DD-PBE0 on HSE06 geometries gives Nb_Hf–V_O in monoclinic HfO2 (charge -1, spin 1, on the O site with 4 Hf at a mean 2.20 Å, about C1 symmetry, nucleus: Hf with 7 O at 2.04 to 2.26 Å, 3.41 Å from the atom with the most spin) (remark: hardly checked against measurements for such a metal; the isotropic part lacks core polarization) an isotropic component of the ¹⁷⁷Hf hyperfine tensor of 9.03 MHz and a ¹⁷⁷Hf anisotropic hyperfine parameter b (A∥ = a + 2b) of -0.19 MHz. r2SCAN+rVV10 gives the band of the N-C stretch of CH2 bonded to C and N (mixed with the N-C stretch of CH3 bonded to N; the higher in wavenumber of 2 such; one mode per cell) at the reacting site before the step N-Hf(NH2)(NEtMe)2* + NH3 → N-Hf(NH2)2(NEtMe)* + HNEtMe (earlier: Hf(NEtMe)4 binds at N-H and loses NEtMe as HNEtMe, then NH3 replaces the grafted group's NEtMe with NH2, releasing HNEtMe) on (0001) face of beta-Si3N4 carrying 6.0 NH2 sites and 6.0 NH sites per nm² (supercell cross-section 1.5 nm²) a mean bond length ⟨r⟩ of the stretching bonds of 1.454 Å, a Cartesian IFC between the bonded atoms in the bond direction of 18.6 eV/Å² and a relative contribution of the named vibration to the band of 38 %. TASK on r2SCAN geometries predicts that Zn2SnO4 (P4122) with W on 6.25% of the Sn sites (7.7×10²⁰ cm⁻³) (periodic array of neutral dopants, at the undoped r2SCAN lattice, no spin-orbit coupling) (remark: not checked against measurements) has a calculated undoped host band gap of 2.894 eV. r2SCAN+rVV10 with HSE06 band edges gives Sr_Al in ordered Ga0.5Al0.5Sb (P-4m2) (ordered compound, μ_i set to the pure elements) (remark: not converged with the cell's size; not checked against measurements) a formation energy for E_F in the middle of the band gap of 0.72 eV and a defect charge state q (E_F at midgap) of -1 e. DFT (PBEsol) predicts that the band of the Ga-O stretch of OH bonded to Ga (mixed with the Sn-O stretch of O bonded to Ga, In and Sn; Ga-O stretch of O bonded to Ga, In and Sn; 2 modes per cell) at the reacting site after the step O-SnMe3* + H2O → O-SnMe2(OH)* + CH4 (earlier: SnMe4 binds at O-H and loses Me as CH4) on a-InGaZnO4 (6.9 OH/nm²) (supercell cross-section 1.2 nm²) (remark: not checked against measurements; one small patch, and a learned potential made the glass; another conformer than in r2SCAN+rVV10; the product may have lower forms; rough, from few k-points) has an infrared intensity per cell, sum of the two in-plane polarizations of 120 km/mol. HSE06 (partly with r2SCAN force constants) + T-matrix and Boltzmann transport predicts that Ta_Ga in GaAs (charge state +1, 1 unpaired electron, free-carrier scattering neglected, defect concentration 1 × 10²⁰ cm⁻³, T = 300 K, RTA) (remark: the same calculation in r2SCAN missed its lab check on dopants that give free carriers; the defect's scattering is probably a little low; leaves out scattering by the defect's spin or reorientation; from a small supercell, whose images affect the defect strongly; rough, as its distortion may be an artifact of one k-point; the force constants are rough) has a vibrational frequency below which modes carry 50% of the phonon heat flux of 1.5 THz and a phonon mean free path Λ corresponding to a normalized cumulative thermal conductivity of 50% of 100 nm. LAK on r2SCAN geometries gives bulk GaSb (F-43m) in which 1.56% of the gallium sites are occupied by cadmium (impurity density 2.7×10²⁰ cm⁻³) (periodic dopant array, charge state q = 0, cell fixed to the undoped r2SCAN+rVV10 lattice, no SOC) (remark: the same calculation in HSE06 missed its lab check) an absorption-edge blueshift of 0.278 eV, a m*_h,opt of 0.321 m_0 and a Drude plasma frequency of 1.09 eV. LAK on r2SCAN geometries predicts that an O atom (bonded to 4 Ga; 3.25 Å from the defect) at an O vacancy holding one H (charge -1; as H on metal; the missing O was bonded to 3 Ga; nearest metals Ga at 2.0 Å, Ga at 2.0 Å, Ga at 2.6 Å, Ga at 2.7 Å and Ga at 3.0 Å) in amorphous Ga2O3 (remark: such values missed their lab check; a learned potential made the glass; metals trap two of the electrons) has a nuclear quadrupole coupling constant C_Q of ¹⁷O of 2.33 MHz. r2SCAN+rVV10//rev-vdW-DF2 gives the cleavage of N2H4* into NH2NH* and H* on the (0001) face of ruthenium predosed with 1.9 chd per square nanometre (1.59 nm² cell, chd: 1,3-cyclohexadiene) (remark: the same calculation in rev-vdW-DF2 missed its lab check on clean surfaces' barriers; the clean surface's cell may differ in width) a ΔΔE_TS (covered − clean, each vs. gas phase) of 0.55 eV. RPBE//rev-vdW-DF2 gives the reaction HCl* → Cl* + H* on Ni-terminated δ-Ni2Si(100) (axes b < a < c) precovered with 2.9 PF3 per nm² (1.05 nm² cell) an activation energy from the adsorbed reactant of 0.09 eV and a reverse activation energy relative to the separately adsorbed products of 1.09 eV. detailed balance with unit sticking on optB88-vdW//rev-vdW-DF2 gives adsorbed SiCl2I2 on the silicon-terminated (210) surface of HfSi (indexed with b < c < a) (remark: the same calculation in rev-vdW-DF2 missed its lab check on binding energies; a pose with a barely broken bond is lower; some starts fell apart, so it may be short-lived) a log10 k_des (s⁻¹) at 200 °C of -7.9, a log10 k_des (s⁻¹) at 300 °C of -3.6 and a log10 k_des (s⁻¹) at 400 °C of -0.7. ωB97X-D3(BJ) gives the transition state of the gas-phase oxidative addition Rh(acac) + HBr → RhH(acac)Br (triplet path; acac: acetylacetonate) an absolute value of the imaginary frequency of 388 cm^-1, a Hirshfeld partial charge summed over the first reactant's atoms of -0.13 e and a net unpaired spin population on the atoms from the first reactant of 1.95. r2SCAN+rVV10 predicts that antipolar orthorhombic ZrO2 (Pbca) with 6.25% of the cations replaced by La and 3.12% of the anions by Cl (0 GPa, Zr30La2O62Cl2 quasirandom supercell, single configuration) (remark: not checked against measurements) has an energy difference from the polar Pca2_1 phase, E − E(Pca2_1) of -14.4 meV per formula unit. r2SCAN meta-GGA predicts that Ga replacing Si near the interface of SiO2 on the polar Al0.25Ga0.75N surfaces (interface 2, Al0.25Ga0.75N (000-1) (N face)/amorphous SiO2, d = 2.0 Å into the SiO2, site bonded to 1 N + 3 O atoms) (remark: one site in one model; the same calculation in HSE06 missed its lab check) has a 0/-1 trap level above the Al0.25Ga0.75N valence band edge of 0.68 eV. DFT (PBEsol) gives HfC (Fm-3m) (in tension along [111], other stresses relaxed) (remark: past the first instability in r2SCAN) a tensile stress (true) at 17.5% extension of 62.8 GPa, a tensile stress (true) at 20% extension of 68.4 GPa, a tensile stress (true) at 22.5% extension of 73.0 GPa, a tensile stress (true) at 25% extension of 76.8 GPa, a tensile stress (true) at 27.5% extension of 79.9 GPa and a tensile stress (true) at 30% extension of 82.1 GPa. r2SCAN on HSE06 geometries predicts that Tc_Al in AlN (charge -2, spin 2, about Cs symmetry, nucleus: Al with 4 N at 1.82 to 1.91 Å, 3.33 Å from the atom with the most spin, mean of 2 alike) has an aluminum-27 nuclear quadrupole coupling eQV_zz/h of -5.20 MHz and a site spin magnetisation (Voronoi-cell integration) of 0.010 electrons.